We ran HSE06 hybrid DFT on In₂SeBr₄ (I4/mmm) (remark: without LO-TO splitting) and found that its top optical phonon is 165 cm⁻¹. We ran GGA-PBEsol on 4H-Ge (P6₃/mmc) (-2.4% uniaxial strain along [11-20]) (remark: without LO-TO splitting) and found that its top optical phonon is 292 cm⁻¹. As measured, unstrained Ge (diamond, Fd-3m) has a highest zone-centre phonon of 300.7 cm⁻¹ (single crystal, 298 K, Raman scattering). When B19 TiPt (Pmma) (+1.5% uniaxial strain along [001]) is calculated with r2SCAN meta-GGA (remark: without LO-TO splitting), the top optical phonon is 258 cm⁻¹. When FrNiH (Cmcm) (on the lattice of FrPdH) is calculated with HSE06 hybrid DFT (remark: without LO-TO splitting), the top optical phonon is 1733 cm⁻¹. We ran HSE06 hybrid DFT on W₂RhCo (I4/mmm) (remark: without LO-TO splitting) and found that its top optical phonon is 272 cm⁻¹. When tetragonal AgInS₂ is calculated with B3LYP (remark: without LO-TO splitting), the top optical phonon is 314 cm⁻¹. When Li₂SiO₃ (Cmc2₁) is calculated with GGA-PBEsol (remark: without LO-TO splitting), the top optical phonon is 1013 cm⁻¹. When Ti5Cu3 (P4/mmm) is calculated with GGA-PBEsol (remark: without LO-TO splitting), the top optical phonon is 297 cm⁻¹. When CsNaMoCl₆ (P312) (+1.2% biaxial strain in the (0001) plane) is calculated with MACE-MPA-0 (machine-learned potential) (remark: without LO-TO splitting), the top optical phonon is 304 cm⁻¹. When Hg₄SSeTe₂ (P4̄2m) is calculated with Stillinger-Weber (force field) (remark: without LO-TO splitting), the top optical phonon is 323 cm⁻¹. We ran SevenNet-0 (machine-learned potential) on RhAuAg₄ (Pmmm) (remark: without LO-TO splitting) and found that its top optical phonon is 172 cm⁻¹. We ran DFT-LDA on TiAg2 (P6/mmm) (remark: without LO-TO splitting) and found that its top optical phonon is 207 cm⁻¹. We ran GGA-PBEsol on Pd9InSb2 (P-3m1) (remark: without LO-TO splitting) and found that its top optical phonon is 204 cm⁻¹. When Cs₆OPo₂ (P3̄m1) is calculated with GGA-PBEsol (remark: without LO-TO splitting), the top optical phonon is 212 cm⁻¹. When MoCu₄Al₃ (P4/mmm) is calculated with HSE06 hybrid DFT (remark: without LO-TO splitting), the top optical phonon is 351 cm⁻¹. When GeAs₂ (Pa3̄) is calculated with PET-OMAD-S (machine-learned potential) (remark: without LO-TO splitting), the top optical phonon is 242 cm⁻¹. When CoSn2 (I4/mcm) (+3% uniaxial strain along [110], other dimensions held) is calculated with HSE06 hybrid DFT (remark: without LO-TO splitting), the top optical phonon is 224 cm⁻¹. When hcp Lu (+3% biaxial strain in the (11-20) plane, other dimensions held) is calculated with r2SCAN meta-GGA (remark: without LO-TO splitting), the top optical phonon is 114 cm⁻¹. When Rb₂KAu₃Bi₂ (R3̄m) is calculated with HSE06 hybrid DFT (remark: without LO-TO splitting), the top optical phonon is 156 cm⁻¹. When KRbAl2Se4 (Pm) (on the lattice of KRbAl2S4) is calculated with GGA-PBEsol (remark: without LO-TO splitting), the top optical phonon is 474 cm⁻¹. We ran r2SCAN meta-GGA on Sb₃AlNAs₃ (Cm) (remark: doubtful: it relaxed to a cell whose proportions differ from the given one's by over 8%; without LO-TO splitting) and found that its top optical phonon is 687 cm⁻¹. When In₂Ga₃P₃Te₃ (Pmm2) is calculated with MACE-MPA-0 (machine-learned potential) (remark: without LO-TO splitting), the top optical phonon is 331 cm⁻¹. We ran HSE06 hybrid DFT on Re₆AlGe (Pm3̄) (remark: without LO-TO splitting) and found that its top optical phonon is 349 cm⁻¹. When CaCdNH (P6₃mc) is calculated with PBEsol+D3(BJ)-ATM (remark: without LO-TO splitting), the top optical phonon is 1479 cm⁻¹.